Calculated properties

With HSE06, we obtain for Pd<sub>In</sub> in tetragonal AlInP<sub>2</sub> (P-4m2) a distance from the Pd atom to its nearest neighbour, P (charge -2) of 2.36 Å and a displacement of the Pd atom from the lattice site (charge -2) of 0.04 Å. Calculations on the gas-phase ligand-exchange reaction SnHCl<sub>3</sub> + SiH<sub>4</sub> → SnH<sub>2</sub>Cl<sub>2</sub> + SiH<sub>3</sub>Cl with ωB97X-D3(BJ) yield a Sn-Cl distance (reacting bond in the first reactant) of 2.29 Å, a Sn-Cl Mayer bond order (reacting bond in the first reactant) of 1.01, a Hirshfeld charge on the Sn in the first reactant of 0.55 e, a Si-H distance (reacting bond in the second reactant) of 1.48 Å, a Si-H Mayer bond order (reacting bond in the second reactant) of 0.96 and a Hirshfeld charge on the Si in the second reactant of 0.29 e. With r2SCAN molecular dynamics, we obtain for the recoil ejection of MoBr from the surface of Br/Mo(110) at a coverage of 3.6 atoms/nm² (MoBr incl. shared ligands, outward surface-normal recoil of 9.744 eV (one trajectory), 10 Mo-Mo and 2 Br-Mo surface bonds, Mo 2.07 Å below the top atom, 0.84 nm² cell, 0 K) a rise of the MoBr (at 16.39 fs) of 0.520 Å, a rise of the MoBr (at 34.19 fs) of 1.04 Å, a rise of the MoBr (at 53.6 fs) of 1.54 Å, a rise of the MoBr (at 75.13 fs) of 2.03 Å, a rise of the MoBr (at 99.18 fs) of 2.50 Å and a rise of the MoBr (at 130.12 fs) of 3.01 Å. With rev-vdW-DF2, we obtain for (CH3)2NNH2 adsorbed on Ir(111) precovered with 1.9 (MeCp) per nm² (1.61 nm² cell) a shortest bond from adsorbate N to surface Ir of 2.19 Å, a C-N bond length within the adsorbate of 1.45 Å and a N-N bond length within the adsorbate of 1.45 Å. Calculations on an O atom (neighbours Ga at 1.93 Å (which has 5 O), Ga at 1.94 Å (5 O), Zn at 2.04 Å (5 O), In at 2.16 Å (5 O)) in amorphous indium gallium zinc oxide with an atomic ratio of In:Ga:Zn = 1:3:2 (quenched, defect-free, sample ID 7, 1 eV broadening applied, energy calibrant: measured ZnO peak) with LAK with a full core hole on r2SCAN geometries (remark: such values missed their lab check; a learned potential made the glass) yield an onset of the O K-edge absorption (where the cross-section reaches 0.25 Mb) of 532.53 eV, a centroid of the O K-edge absorption (over 528 to 548 eV) of 538.96 eV, a peak energy of the O K-edge absorption (1st of 3 peaks) of 534.9 eV, a peak energy of the O K-edge absorption (2nd of 3 peaks) of 539.9 eV and a peak energy of the O K-edge absorption (3rd of 3 peaks) of 542.7 eV. Calculations on R3m InGaZnO<sub>4</sub> with Lu substituted for 6.25% of the In atoms (7.7×10²⁰ cm⁻³) (Ga/Zn layer-ordered crystal, periodic neutral dopants, pristine r2SCAN cell, no SOC) with LAK on r2SCAN geometries (remark: not checked against measurements) yield a dopant scattering potential for electrons (rms matrix element times cell volume, between states 0.60 Å⁻¹ apart and 1.09 eV from the band edge) of 39 eV Å³. With r2SCAN+rVV10, we obtain for the etch step *YF3 + *O + HF(g) + HF(g) → *YF3-F + *O-H + HF(g) (HF splitting its H-F bond over YF3 and O, with a second HF as the proton's relay) on fluorinated cubic bixbyite Y<sub>2</sub>O<sub>3</sub>(111) with F density 9.3 nm⁻² (in-plane cell area of 1.94 nm²) (remark: the surface has many forms, and lower ones may exist) a change in the cell's outward dipole (after the step, with any gaseous product gone, from the surface before the step) of -0.18 e Å. Calculations on a C vacancy near the interface of SiO<sub>2</sub> on the polar faces of 4H-SiC (model 3) (in 4H-SiC, 3.8 Å from Si-face SiO<sub>2</sub>/4H-SiC(0001) interface 1, site coordinated by 4 Si) with HSE06 (remark: one site in one model) yield a net spin moment (charge state -1) of 1 μB, a shortest distance across the vacancy, Si-Si (charge state -1) of 2.56 Å and a largest Hirshfeld spin of one atom, on Si (charge state -1) of 0.20 μB.